Formula	System	Method	Remark	Result
β-Si3N4(0001) with 6.0 NH2 and 6.0 NH per nm²	etch step (*N)2(*NH)Si(OCH3) + HF(g) + H2O(g) → (*N)2SiF(OCH3)···*NH2 + H2O(g) (HF adding across the Si-N back bond (to *NH), with H2O as the proton's relay), 1.50 nm² cell	transition-state theory on HSE06-D3(BJ)//r2SCAN+rVV10	r2SCAN+rVV10 missed its lab check on barriers; the products lie above the transition state	log10 of the forward rate constant (s⁻¹) at 25 °C, starting from the adsorbed reactant -10.8; log10 of the forward rate constant (s⁻¹) at 250 °C, starting from the adsorbed reactant -0.8; log10 of the forward rate constant (s⁻¹) at 600 °C, starting from the adsorbed reactant 4.6
α-cristobalite SiO2(101) with 4.9 single silanols per nm²	reaction O-SiH2(SiH3)* + NH3 → O-SiH2(NH2)* + SiH4 (co-reactant's ligand exchange; following O-H* + Si3H8 → O-SiH2(SiH3)* + SiH4; the grafted Si is bonded to one O of the surface), 1.63 nm² cell	transition-state theory on r2SCAN+rVV10	this method missed its lab check on barriers; a higher saddle may lie on the way	log_10 k(300 °C) for barrier crossing by the adsorbed reactant (k in s⁻¹) -2.3; log_10 k(400 °C) for barrier crossing by the adsorbed reactant (k in s⁻¹) -0.2
GaN(10-10) with every surface Ga capped by one NH2 and every surface N by one H	reaction N-H* + InMe3 → N-InMe2* + CH4 (first ligand exchange), 0.99 nm² cell	transition-state theory on HSE06-D3(BJ)//r2SCAN+rVV10	r2SCAN+rVV10 missed its lab check on barriers; a lower path may exist	log_10 k(100 °C) for barrier crossing by the adsorbed reactant (k in s⁻¹) -4.5; log_10 k(200 °C) for barrier crossing by the adsorbed reactant (k in s⁻¹) -0.7; log_10 k(300 °C) for barrier crossing by the adsorbed reactant (k in s⁻¹) 1.7; log_10 k(400 °C) for barrier crossing by the adsorbed reactant (k in s⁻¹) 3.4
Si(100)-(2×1), with one H on each dimer atom	reaction Si-H* + Si3H8 → Si-SiH2(SiH3)* + SiH4 (ligand exchange on a hydrogen-ended surface), 1.18 nm² cell	transition-state theory on HSE06-D3(BJ)//r2SCAN+rVV10 with a CCSD(T) cluster correction	not checked against measurements	log_10 k(300 °C) for barrier crossing by the adsorbed reactant (k in s⁻¹) -10.6; log_10 k(400 °C) for barrier crossing by the adsorbed reactant (k in s⁻¹) -7.3
Ge(001)-(2×1):H surface, apart from the reacting sites	reaction PHC(CH3)3* → PH2* + CH2C(CH3)2(g) (β-hydride elimination; the group's β H atom goes to the P atom that bore the alkyl) at the two atoms of one dimer (Ge-PHC(CH3)3 and Ge-H), 2.56 nm² cell	transition-state theory on RPBE//r2SCAN+rVV10	not checked against measurements; a lower path may exist; its electronic state is in doubt	log10 of k in 1/s for the activated step at a temperature of 300 °C -2.6; log10 of k in 1/s for the activated step at a temperature of 400 °C 0.0; log10 of k in 1/s for the activated step at a temperature of 500 °C 2.0